First-principles data

- RuAgCu₂ (112̄0) (space group P3m1, No. 156), slab thickness = 8.0 Å: PET-OMat-S (machine-learned potential) surface energy per unit area 1.39 J m-2
- Pt₈Sn (space group I4/mmm, No. 139): PBEsol enthalpy of formation -0.17 eV per atom
- PtTe2, sheet: HISS ionization potential (IP) 5.24 eV
- YScPd4Sn2 (space group R-3m): PBEsol calculated bandgap 0.00 eV
- Pd₉AuSn₂ (space group P4/mmm, No. 123), neutral palladium vacancy (site 1 of 4), supercell of 24 atoms: MS1 density of states within about 0.4 eV of the Fermi energy 0.765 states/eV per atom
- Eu₂PBr (101̄0) (space group R3̄m, No. 166), slab thickness = 3.6 Å: PBEsol spin polarization near the Fermi level 94.76 %, largest on-site spin moment 6.889 μB
- FeCo₂Pt₃Ni₂ (space group P4mm, No. 99), gold substituting for cobalt (next to 4 Co and 8 Pt), doped with 12.5% gold: PBEsol density of states within about 0.4 eV of the Fermi energy 1.283 states/eV per atom, spin polarization near the Fermi level -45.63 %, cell spin magnetic moment 33.03 μB, largest on-site spin moment 2.763 μB
- Zr₄Co₇Ge₆ (space group Im3̄m, No. 229), tin substituting for germanium, 1 out of 12: PBEsol substitutional energy 1.06 eV